## GdMgZn2 (space group Fm-3m)
r²SCAN results
minimum Gd–Zn interatomic distance: 2.96 Å
minimum Mg–Zn interatomic distance: 2.96 Å

## MnRhCuSn (space group F-43m)
r²SCAN results
minimum Mn–Cu interatomic distance: 2.70 Å
minimum Mn–Rh interatomic distance: 2.70 Å
minimum Rh–Sn interatomic distance: 2.70 Å

## Na1 O6 Os1 Sr3 (space group R-3c)
r²SCAN results
minimum Os–O interatomic distance: 1.98 Å
minimum Na–O interatomic distance: 2.37 Å
minimum Sr–O interatomic distance: 2.53 Å

## Cl6 Cu2 Fr2 K1 (space group C2/m)
r²SCAN+rVV10 results
minimum Cu–Cl interatomic distance: 2.18 Å
minimum K–Cl interatomic distance: 3.00 Å
minimum Fr–Cl interatomic distance: 3.54 Å

## As3 Ir4 La2 Sb1 (space group P-4m2)
r²SCAN results
minimum Ir–As interatomic distance: 2.43 Å
minimum Ir–Sb interatomic distance: 2.57 Å
minimum La–As interatomic distance: 3.25 Å

## Cd1 I6 Po1 (space group C2/m)
r²SCAN+rVV10 results
minimum Cd–I interatomic distance: 3.01 Å
minimum Po–I interatomic distance: 3.01 Å

## Ag2 Au1 Ge1 S4 (space group I-42m)
r²SCAN results
minimum Ge–S interatomic distance: 2.24 Å
minimum Au–S interatomic distance: 2.49 Å
minimum Ag–S interatomic distance: 2.51 Å

## LaPtZn (space group P-62m)
r²SCAN results
minimum Pt–Zn interatomic distance: 2.66 Å
minimum La–Pt interatomic distance: 3.03 Å

## Al2 Pd8 V1 (space group C2/m)
r²SCAN results
minimum Pd–Al interatomic distance: 2.50 Å
minimum V–Pd interatomic distance: 2.58 Å

## Ca6 H1 N1 Si2 (space group P21/c)
r²SCAN results
minimum Ca–N interatomic distance: 2.34 Å
minimum Ca–H interatomic distance: 2.52 Å
minimum Ca–Si interatomic distance: 3.04 Å

## Na1 O8 P2 Te1 (space group C2/m)
r²SCAN results
minimum P–O interatomic distance: 1.47 Å
minimum Te–O interatomic distance: 2.04 Å
minimum Na–O interatomic distance: 2.29 Å

## Cu1 Mg4 Pt2 (space group R-3m)
r²SCAN results
minimum Mg–Pt interatomic distance: 2.63 Å
minimum Mg–Cu interatomic distance: 2.73 Å

## Li2PaBr6 (space group P-31c)
r²SCAN+rVV10 results
minimum Li–Br interatomic distance: 2.75 Å
minimum Pa–Br interatomic distance: 2.80 Å

## Al1 Co8 Nb3 (space group R3m)
r²SCAN results
shortest Co–Co distance: 2.36 Å
minimum Co–Al interatomic distance: 2.76 Å
minimum Nb–Co interatomic distance: 2.77 Å

## Cs1 I6 Ti1 Tl2 (space group P1)
r²SCAN+U+rVV10 results
minimum Ti–I interatomic distance: 2.79 Å
minimum Tl–I interatomic distance: 3.29 Å
minimum Cs–I interatomic distance: 3.71 Å

## Bi2 O7 Y2 (space group P21)
r²SCAN results
minimum Bi–O interatomic distance: 2.03 Å
minimum Y–O interatomic distance: 2.20 Å